Calculated properties

GaN [P63mc, #186], N primary knock-on atom (PKA), WZ, PKA coordinated by 4 Ga, 192 atoms, 0 K, [0.45 -1 0.55 0.56] recoil, 32° to a PKA→bonded neighbor vector, impact parameter b = 1.0 Å for Ga 1.6 Å downrange, single run, E_PKA = 15.7 eV by PBEsol on r2SCAN geometries (remark: not checked against measurements) → trajectory's peak potential energy above that of the defect-free crystal 12.72 eV